Simulation summary

Calculations on a surface O atom (bonded to H and 3 La, and to Hf of the adsorbate; donating an H bond to N; 0.1 Å below the adsorbate-free surface's top heavy atom) beside the adsorbed product of the step O-H* + Hf(NMe2)4 → O-Hf(NMe2)3* + HNMe2 on hydroxylated hexagonal La2O3(0001) (10.0 OH/nm²) (adsorbed at an areal density of 0.83/nm²) with HSE06 ΔSCF on r2SCAN+rVV10 geometries (remark: its lab check passed, but had no case like this; one of several forms of this termination; the surface is metastable, as it has a lower form; the product may have lower forms; a little less sure, as it converged slowly) yield a BE(O 1s) relative to E_vac of the surface prior to adsorption (single-line experimental calibration) of 534.16 eV.
Calculations on the surface reaction CH3N(CH2)CH2CH2N(CH3)CH3_ads → CH3N(CH3)CH2CH2NCH3_ads + CH2_ads on CoSi2(111), Si termination with optB88-vdW//rev-vdW-DF2 (remark: not checked against measurements) yield a reaction energy at infinite separation of the adsorbed species of -0.57 eV.
With LAK on r2SCAN geometries, we obtain for a Zn atom (bonded to 4 O; 3.26 Å from the defect) at an O vacancy (charge +2; the missing O was bonded to 2 In and 1 Ga; nearest metals In at 2.2 Å, Ga at 2.5 Å, Zn at 3.2 Å, Zn at 3.3 Å and In at 3.3 Å) in amorphous indium gallium zinc oxide with an atomic ratio of In:Ga:Zn = 5:1:6 (remark: such values missed their lab check; a learned potential made the glass; includes a lasting rearrangement of the glass) a C_Q(⁶⁷Zn) of -15.7 MHz.
Calculations on the aqueous cleavage of the Ge-Ge bond of Ge(GeH3)(OH)2-GeH3 (a cluster model of germanium) by F⁻ with NH4⁺ (with 3 additional explicit waters, etchant as a preformed complex at 1 M, direct adduct-free alternative to the lowest pathway located) with ωB97M-V/C-PCM//B3LYP-D4 (remark: this method missed its lab check; ωB97M-V's barriers for Ge and SiGe are far above those from measured etch rates) yield an overall free-energy barrier ΔG‡ (25 °C, largest climb from the reactants or any earlier minimum) of 112.5 kJ/mol.
With LAK with a full core hole on r2SCAN geometries, we obtain for an O atom (neighbours Zn at 1.91 Å (which has 4 O), Zn at 1.96 Å (4 O), In at 2.09 Å (5 O)) in amorphous InGaZnO4 of low density (4.75 g/cm³) (defect-free, quenched sample 2, 1 eV broadening, energy scale calibrated to ZnO's measured peak) (remark: not checked against measurements; a learned potential made the glass) an O K-edge absorption intensity at the top of peak 1 of 2 (as a cross section) of 0.92 Mb and an O K-edge XAS peak cross-section (peak 2 of 2) of 0.56 Mb.
Calculations on an O atom (bonded to 1 In and 3 Zn at 2.01 to 2.14 Å) in amorphous indium gallium zinc oxide with an atomic ratio of In:Ga:Zn = 5:1:3 (defect-free quenched configuration #2) with r2SCAN with semicore states (remark: such values missed their lab check; a learned potential made the glass) yield an electric quadrupole coupling constant C_Q of the O-17 nucleus of 2.55 MHz.
Calculations on the reaction O-H* + hexyne → O-(hexyne·H)* (hexyne = 3-hexyne) on Cu2O(100) with 5.6 bridging OH per nm² (a model of copper's native oxide) (1.43 nm² cell, gas at 10 Pa) with transition-state theory on optB88-vdW//r2SCAN+rVV10 (remark: r2SCAN+rVV10 missed its lab check on sticking probabilities; a lower path may exist) yield an Arrhenius Ea of the reaction from the adsorbed state at 250 °C of 1.36 eV, a base-10 logarithm of the unimolecular rate constant from the adsorbed state in s⁻¹ at 250 °C of -1.8, a log10 of the back-reaction rate constant in s⁻¹ at 250 °C of -5.5 and a log10 of the reaction probability per impingement at T = 250 °C of -11.8.
With r2SCAN-D4//ωB97X-D3(BJ), we obtain for the gas-phase ion-pair formation e⁻ + V(NMe2) → V⁺ + NMe2⁻ + e⁻ (remark: not checked against measurements) a minimum energy thermochemically required for the reaction at 0 K of 9.47 eV.
Calculations on the reaction Zr(OCH3)3* + F* → Zr vacancy + ZrF(OCH3)3(g) at a top Zr atom (originally bonded to already come out onto the surface, 6.4 Å from its site, and has 6 F) on fluorinated (-111) surface of monoclinic ZrO2 with 18.0 F atoms per nm² (rebuilt surface structure, A_cell = 1.33 nm²) with HSE06-D3(BJ)//r2SCAN+rVV10 (remark: not checked against measurements; includes a rearrangement of the surface; the surface has many rebuilt forms, and lower ones may exist; the surface is metastable, as it has a lower form) yield an E_des of the etch product of 3.23 eV.
Calculations on gaseous GaH2(SMe) (name: dihydrido(methanethiolato)gallium) with binary-encounter-Bethe (BEB) theory on Hartree-Fock orbitals with an ωB97M-V threshold (remark: not checked against measurements) yield a peak electron-impact total ionization cross section (TICS) of 10.4 Å² and an energy of the electron-impact ionisation cross-section maximum of 67 eV.
Calculations on the band of the twist of NH2 bonded to Al and Hf (mixed with the bend of NH bonded to three Al; wag of NH2 bonded to Al and Hf; one mode per cell) at the reacting site after the step N-H* + HfCl4 → N-HfCl3* + HCl on AlN(10-10) with 1 ML NH2 atop surface Al and 1 ML H atop surface N (one per site) (cell area 0.9 nm²) with PBEsol (remark: not checked against measurements; the product may have lower forms) yield an infrared intensity I⊥ (per cell, field perpendicular to the surface plane) of 44 km/mol.
Calculations on wurtzite GaN with Zn on 6.25% of the cation sites and W on 2.08% of the cation sites (stress-free, one quasi-random Ga44Zn3WN48 cell) with r2SCAN (remark: not checked against measurements) yield an a lattice parameter of 3.196 Å and a lattice constant c of 5.196 Å.
With HSE06 (relaxed in HSE06) + transition-state theory with r2SCAN prefactors, we obtain for V_O in a-In-Ga-Zn-O (In:Ga:Zn = 3:1:2) (sample #2, 168 atoms) (remark: a learned potential made the glass; not checked against measurements) an activation energy of the defect's diffusivity at charge +2, 100 to 400 °C of 1.39 eV and a log10 of the frequency factor D0 for diffusion in cm²/s, charge +2, 100–400 °C of -2.4.
With r2SCAN, we obtain for P42/nmc-phase ZrO2 whose cation sites are 6.25% Sc and whose O sites are 1.56% vacant, the vacancies compensating the dopant (Zr30Sc2O63 SQS supercell, one configuration, matched to the polar phase's (001) plane at -2% biaxial strain, own lowest-energy orientation) (remark: the same calculation in r2SCAN+rVV10 missed its lab check) a mean static dielectric constant at fixed strain of 39.8, an out-of-plane static permittivity at fixed strain, fourfold axis in plane of 53.7, a lowest principal static κ at fixed strain of 19.3, an intermediate principal value of the clamped static dielectric tensor of 45.7 and a highest principal static k value at fixed strain of 54.5.
Calculations on the reaction B-C + NH3 → B-NH2 + H-C of one molecule with one B-C bond in amorphous SiBCN with 8 at.% H (Si28B24N54C8H10 model) (for one typical 1.62 Å bond joining the target B (neighbors: 2 N, 1 C) to the leaving C (neighbors: 3 B, 1 Si, angles to this bond 104°, 113° and 133°)) with transition-state theory on r2SCAN+rVV10 (remark: not checked against measurements; the glass is a bond-switching model; other bonds change too; this glass's gap and easiest reactions may be those of defects; includes the molecule's move from another atom, where it may react more easily; no tunnelling or back reaction) yield a common logarithm of the rate constant in s⁻¹ at T = 400 °C, given a molecule neighboring the bond of -8.1 and a common logarithm of the rate constant in s⁻¹ at T = 900 °C, given a molecule neighboring the bond of 0.8.
With HSE06, we obtain for polar orthorhombic (Pca21) ZrO2 with N on 3.12% of the anion sites and H on 3.12% of the anion sites (Zr32O60N2H2 supercell, zero stress) (remark: not checked against measurements) an a lattice parameter of 5.261 Å, a cell length b of 5.058 Å and a lattice constant c of 5.096 Å.
Calculations on bis(cyclopentadienyl)dimethylhafnium adsorbed on a full inhibitor layer of bis(dimethylamino)dimethylsilane (bound by SiMe2(NMe2)2 → SiC4H12N* + C2H6N*; 1.3 per nm²) on W (110), bare (1.48 nm² supercell) with rev-vdW-DF2//r2SCAN+rVV10 (remark: not checked against measurements) yield an energy change on adsorption of the intact molecule (negative if bound) of -0.64 eV.
Calculations on a Si atom (bonded to 4 Si at 2.36 to 2.37 Å; 7.3 Å into the Si0.75Ge0.25 from the Si0.75Ge0.25/SiO2 interface at the channel's lower face) in a stack of HfO2/SiO2 on Si0.75Ge0.25(001) strained to Si with r2SCAN ΔSCF on HSE06 geometries (remark: atoms' shifts narrowly missed their lab check; one small model of the interface; the alloy is an ordered stand-in; the frozen core made Si's shifts 12% too large in test molecules) yield a Si 2p BE shift (reference: mean peak position inside the Si0.75Ge0.25) of 0.03 eV.
Calculations on [Cu(C6H4NO2)(H2O)4]⁺(aq) (octahedral, doublet, ligand bound by 1 carboxyl O and 1 ring N; ligand, in any protonation state: picolinate) with ωB97M-V/SMD//B3LYP-D4 with no outer waters yield a ligand carboxyl O–Cu Wiberg bond order of 0.23, a Wiberg bond order of the Cu–N(ring) bond of 0.24, a smallest Wiberg bond order among the Cu–OH2 bonds of 0.06 and a largest Cu–O(water) Wiberg bond index of 0.16.
With PBEsol, we obtain for the Σ59 (7-13)[11-2] symmetric tilt grain boundary in diamond-cubic Ge (remark: not checked against measurements) a grain boundary energy of 0.542 J/m2.
Calculations on HfI3 [P63/mcm] (r2SCAN structure) with PBEsol (remark: without dispersion, so weakly bound layers or chains may lie too far apart) yield a vF (Fermi-surface average) of 5.18 ×10⁵ m/s.
With LAK ΔSCF on r2SCAN geometries, we obtain for an O atom (bonded to 2 Si at 1.71 Å and 1 Ti at 2.19 Å; 2.1 Å into the amorphous SiO2 from the electrode's outer plane) in a stack of TiN(001)/a-SiO2/TiN(001) MIM structure with 1.7 added oxygen atoms per nm² (remark: atoms' shifts narrowly missed their lab check; one small model of the interface; the oxide's binding energies are probably too high) an O 1s BE (vs. EF, calibrated to one measured line) of 532.87 eV.
With PBEsol on r2SCAN geometries, we obtain for Ag at an Ta site in a-Ta4N (unweighted average over sites) (remark: not checked against measurements; a learned potential made the glass; sites were chosen for an easy hop of the host's atom) an energy gained on bringing a Ta vacancy from far away to a neighbouring site of 0.14 eV.
With DD-PBE0, we obtain for O-vacancy defect in amorphous Ga2O3 (EF = EC, 32 sampled sites capable of trapping electrons) (remark: a learned potential made the glass; not checked against measurements) a sites stable in the 0 charge state, as a share of all sites of 100 %.